DFT results

## Ti<sub>4</sub>CaSrBa<sub>2</sub>O<sub>12</sub> (space group I4/mmm)
DFT-PBEsol results
remark: doubtful: it includes the strain energy of another functional's geometry
energy of mixing ΔE<sub>mix</sub> (reference states: BaSrTi<sub>2</sub>O<sub>6</sub> and BaCaTi<sub>2</sub>O<sub>6</sub>, both in space group P4/mmm): 0.883 meV per atom